Computed values

B33 HfNi (space group Cmcm), (111) surface, no spin | r²SCAN | γ_surf 1.97 J/m^2
luzonite-type In0.25Ga0.75As | HSE06 | valence band complexity factor Nv*K* from HSE06 1.9 | mh* in the lightest direction (HSE06) 0.42 m_e | largest principal hole effective mass (HSE06) 0.42 m_e | smallest HSE06 direct gap between the top two valence bands near the band edge 0.00 eV | assured hole Fermi surface complexity factor (HSE06) 1.9 | assured m*_DOS,h (HSE06) 0.65 m_e
(0001) PbZn15Ge16O48 surface (space group R3) | r²SCAN | γ_surf 0.30 J/m^2
Sc16Co24Ir7Ag (space group C2/m), (10-1) surface | r²SCAN | γ_surf 2.03 J/m^2
MgTe (space group F-43m) | r2SCAN+rVV10 | average sound velocity vm 2.08 km/s | maximum sound velocity over all directions 4.11 km/s | slowest speed of sound in any crystal direction 1.43 km/s | polycrystalline specific acoustic impedance ρv_L 14.6 MRayl | κ_min (Cahill, 300 K) 0.39 W m⁻¹ K⁻¹
ordered Ge0.5Si0.5S2 (space group I-4) | HSE06 | E_form -0.55 eV atom⁻¹
(001) RhSnS surface (space group P21/c) | r2SCAN+rVV10 | γ_surf 1.17 J/m^2
PbZrO4 (space group I41/a) | HSE06 | calculated minimum direct band gap 2.97 eV | calculated band-gap energy (incl. SOC) 3.00 eV